First-principles data

bismuth selenide chloride (#62) by r2SCAN+rVV10 → mean Bader charge (Bi) 1.34 e, mean Bader charge (Se) -0.67 e, mean Bader charge (Cl) -0.67 e